We ran r2SCAN on a Ga atom (bonded to 4 O; 3.36 Å from the defect) at interstitial H (charge -1; as H on metal; nearest metals Zn at 1.7 Å, Ga at 1.7 Å, Ga at 3.2 Å, Ga at 3.3 Å and Ga at 3.4 Å) in amorphous gallium zinc oxide with an atomic Ga:Zn ratio of 2:1 (remark: not checked against measurements; a learned potential made the glass; usually not the lowest form at this charge; includes a lasting rearrangement of the glass; without the cell's charged background, about 0.2 eV higher per unit of positive charge; with the core hole its sign may differ) and found that its Ga 1s XPS binding energy shift (initial-state approximation) referenced to the mean of all Ga sites in the defect-free film is 0.02 eV and its ΔEB(Ga 1s, initial state) with respect to the same site in the defect-free cell is 0.00 eV.
When an O atom (bonded to 3 In and 1 Zn at 2.00 to 2.42 Å) in amorphous In-Ga-Zn-O (In:Ga:Zn = 5:1:3) (defect-free, quenched sample 6) is calculated with r2SCAN with semicore states (remark: such values missed their lab check; a learned potential made the glass), the ¹⁷O NMR quadrupolar coupling parameter C_Q is 2.57 MHz.
We ran transition-state theory on PBEsol with r2SCAN+rVV10's prefactor on an isolated Os adatom on Cu(100) (remark: the same calculation in r2SCAN+rVV10 missed its lab check on barriers) and found that its jump rate per path along the easiest diffusion direction at 25 °C is 1.4e-07 s⁻¹, its jump rate per path along the easiest diffusion direction at 100 °C is 0.0011 s⁻¹, its jump rate per path along the easiest diffusion direction at 250 °C is 30 s⁻¹ and its jump rate per path along the easiest diffusion direction at 400 °C is 8600 s⁻¹.
When a C atom (bonded to O and Mo; one of 3 alike) of intact adsorbed Mo(CO)6 on bare Pd(111) surface (coverage 0.95 per nm²) is calculated with PBEsol ΔSCF on r2SCAN+rVV10 geometries (remark: not checked against measurements; at best metastable, as a reacted form is lower), the C 1s core-level shift (work function of the adsorbate-free surface added) with respect to C bound to O and Mo in gaseous molybdenum hexacarbonyl is -2.20 eV.
We ran r2SCAN+rVV10 on the reaction Hf-O + NH3 → Hf-NH2 + H-O of one molecule with one Hf-O bond in a-Hf₂Si₂O₅N₂ (at one 2.24 Å bond picked for a low transition state, with the attacked Hf bonded to 6 O, and the leaving O to 1 Si and 2 Hf at angles of 98° and 142° to the bond, at the transition state) (remark: a learned potential made the glass; other bonds change too) and found that its net atomic charge on the attacked Hf (Bader) is 2.60 e, its atoms-in-molecules (AIM) net charge of the leaving oxygen is -1.49 e, its AIM charge on the nitrogen atom from the reactant molecule is -1.51 e and its Bader effective charge of the H atom that undergoes transfer is 0.60 e.
When the etch step (*N)(*O)2Si(NH2) + HF(g) + NH3(g) → (*N)(*O)SiF(NH2) + *OH + NH3(g) (HF breaking the Si-O back bond, with NH3 as the proton's relay) on amorphous Si2N2O with 1.7 NH2, 3.4 OH and 3.4 NH per nm² (at the Si that starts bonded to O at 1.63, O at 1.64, N at 1.71 and N at 1.72 Å, whose 1.63 Å bond breaks, 1.18 nm² cell) is calculated with r2SCAN+rVV10 (remark: not checked against measurements; a proton is already shared or passed in the adsorbed state; one patch of a glass that a learned potential made; one site of one small amorphous model; other bonds change too; the surface is metastable, as it has a lower form), the total adsorption energy of the two co-adsorbed reactants (negative for exothermic adsorption) is -1.73 eV.
When gaseous Co(OAc)3⁺ (doublet, cation of: tris(acetato)cobalt) is calculated with r2SCAN-D4//ωB97X-D3(BJ), the Eel(quartet) − Eel(doublet) is 1.28 eV.
We ran r2SCAN+rVV10 on an F atom (bonded to Ti) of intact adsorbed TiF4 on bare α-Al₂O₃ (0001) substrate (coverage 0.73 per nm²) (remark: partly dissociated, with a bond stretched by over 18%) and found that its internuclear distance of the fluorine-titanium bond is 1.76 Å and its perpendicular height above the outermost heavy atom of the adsorbate-free substrate is 3.1 Å.
When the dissociation of adsorbed CHCHO into adsorbed C₂H₂ and O on Ir(100) is calculated with rev-vdW-DF2 (remark: this method missed its lab check), the barrier height from the adsorbed reactant to the transition state is 0.90 eV.
We ran binary-encounter-Bethe (BEB) theory on G0W0 levels//ωB97X-D3(BJ) on gaseous GaMe2(tBu) (name: (tert-butyl)dimethylgallium) (remark: not checked against measurements) and found that its electron-impact ionization rate constant (Maxwellian EEDF, Te = 2 eV) is 5.6e-16 m³/s, its electron-impact ionization rate constant (Maxwellian EEDF, Te = 3 eV) is 4.5e-15 m³/s, its electron-impact ionization rate constant (Maxwellian EEDF, Te = 5 eV) is 2.9e-14 m³/s and its electron-impact ionization rate constant (Maxwellian EEDF, Te = 10 eV) is 1.5e-13 m³/s.
When Cr diffusing interstitially in TaN (#187) is calculated with r2SCAN (remark: not checked against measurements), the migration energy in the (001) plane is 3.48 eV, the upper bound on the 3D migration barrier is 3.66 eV and the highest saddle-point energy along the Cr diffusion path relative to bulk Cr is 12.50 eV.
We ran RPBE at r2SCAN's lattice on the P–vacancy complex (P_Si–V_Si) in zinc-blende SiC (3C polytype, charge 0, Cs symmetry, atom: the defect's P, with 4 C as neighbours) (remark: the ground state's spin is unsure) and found that its highest single-atom vibrational wavenumber with all other atoms frozen is 525 cm-1.
We ran LDA on N,H-codoped polar orthorhombic ZrO₂ (Pca2_1) with N on 1.56% and H on 1.56% of the anion sites (stress-free, Zr32O62NH cell) (remark: not checked against measurements) and found that its lattice constant a is 5.210 Å, its unit-cell dimension along the b axis is 5.017 Å and its unit-cell edge c is 5.038 Å.
We ran PBEsol on r2SCAN+rVV10 geometries on a short-circuited W(110)/Hf₀.₅Zr₀.₅O₂(001)/W(110) capacitor with a polar Pca2_1 film (8 cation planes thick, ordered alloy, bcc W strained to fit the film, abrupt single-domain model, polarization counted from cubic fluorite, with 1/2 N added for each outermost cation at its top interface, at the top electrode) (remark: the same calculation in r2SCAN+rVV10 missed its lab check; includes any change in the interface's bonding) and found that its n-type Schottky barrier for P away from the electrode relative to P toward it is -0.22 eV.
We ran HSE06 on Ga on Al's site next to a vacancy of Al in wurtzite AlN (P63mc) (charge -1, spin 1, about C1 symmetry, nucleus: Al with 4 N at 1.86 to 1.89 Å, 1.89 Å from the atom with the most spin) and found that its aluminum-27 nuclear quadrupole coupling eQV_zz/h is 4.21 MHz, its EFG asymmetry (Vxx − Vyy)/Vzz is 0.83, its spin-up minus spin-down electron count in the atom's Voronoi cell is 0.004 electrons, its s-orbital spin population in the atom's PAW sphere is -0.003 electrons, its atomic p spin population ρp (PAW sphere) is -0.004 electrons and its integrated d spin density inside the atomic PAW sphere is 0.005 electrons.
When interstitial N in bixbyite In2O3 (Ia-3) (net spin 1 μB at charge +2 and 2 μB at charge +1) is calculated with DD-r2SCAN, the offset ΔQ of the potential energy curve minima for charge states +2 and +1 is 7.83 amu^½ Å and the maximum ionic displacement between the +2 and +1 charge states is 1.09 Å.
We ran PBEsol (partly with r2SCAN force constants) + T-matrix and Boltzmann transport on V_O in ZnInGaO₄ (#160) (ordered model, (3 Ga + 1 Zn)-coordinated O site, neutral, averaged over directions) (remark: the same calculation in r2SCAN missed its lab check; the real, disordered material conducts heat much less well; a lower structure may have been missed; this charge state may not be the stable one) and found that its defect density required to reduce the lattice thermal conductivity by 10% at 300 K is 6.3e+19 per cm³.
We ran r2SCAN on HSE06 geometries on the P–Sn complex (P_Si–Sn_Si) in alpha-quartz SiO₂ (#154) (charge 0, spin 1/2, about C1 symmetry, nucleus: O with 1 Si at 1.59 Å and 1 Sn at 1.96 Å, 1.96 Å from the atom with the most spin) and found that its eQV_zz/h at the ¹⁷O nucleus is -4.70 MHz and its spin-up minus spin-down electron count in the atom's Voronoi cell is 0.053 electrons.
When one NO molecule in porous organosilicate glass (SiCOH) with two methyl groups to three Si (modelled as Si27C18O45H54) (at one cell's bottleneck, centred 2.99 Å from the nearest atom of the undisturbed glass, closest contact N to H 2.86 Å) is calculated with r2SCAN on r2SCAN+rVV10 geometries (remark: not checked against measurements; the glass is a bond-switching model; the search can miss sites where the gas takes an electron or reacts; a lower path may be missing; the top is approximate, as no saddle converged), the permeation energy barrier ΔE_perm (top of the easiest pathway through the glass, with the free gas as zero) is -0.04 eV and the energy barrier for diffusion along the easiest path through the glass (highest point minus lowest-energy site) is 0.06 eV.
We ran PW6B95-D3(BJ)//ωB97X-D3(BJ) on the gas-phase ligand exchange MoO2F2 + SiH(CH3)3 → MoH(O)2F + SiF(CH3)3 (remark: not checked against measurements) and found that its ΔrH(298 K) is -28.3 kJ/mol.
We ran HSE06 on r2SCAN geometries on an O atom (bonded to 3 In; 1.58 Å from the defect) at interstitial H (charge +1; as a hydroxyl; nearest metals Ga at 2.3 Å, Ga at 2.6 Å, In at 2.7 Å, Ga at 2.8 Å and In at 3.0 Å) in amorphous In-Ga-Zn-O (In:Ga:Zn = 1:2:1) (remark: such values missed their lab check; a learned potential made the glass; the sign means little, as η is near 1) and found that its ¹⁷O NMR quadrupolar coupling parameter C_Q is 2.72 MHz.
When the abstraction reaction Cu(iPr-amd) + Cl -> Cu(CH₃CH(CH₃)NC(CH₂)NCH(CH₃)CH₃) + HCl (gas phase) (iPr-amd: N,N'-diisopropylacetamidinate) is calculated with ωB97X-D3(BJ), the reaction entropy change ΔS at 298 K and a pressure of 1 bar is 22.1 J/(mol K) and the reaction zero-point energy change ΔE_ZPE is -18.4 kJ/mol.
When interstitial Li in As2Se3 (C2/m) is calculated with HSE06 (remark: this charge state isn't settled), the minimum Li–Se interatomic distance in charge state -1 is 2.67 Å.
When a free-standing (111) nanofilm (thickness 0.71 nm) of Au (#225) (3 atomic layers, with 6.8 Cl atoms/nm² adsorbed in an ordered layer on the top face, 300 K, current along [1-21]) is calculated with PBEsol on rescaled r2SCAN geometries (remark: not checked against measurements; the adsorbed atoms are so close that they probably repel and overlap), the width-normalized ballistic conductance is 7.67 G₀/nm, the ballistic conductance normalised to cross-sectional area is 0.840 ×10¹⁵ S/m², the Sharvin conductance per unit area relative to the bulk value is 0.951, the σ/σ_bulk (same constant τ) is 0.681 and the ballistic conductance relative to the clean film along the same crystal direction is 0.914.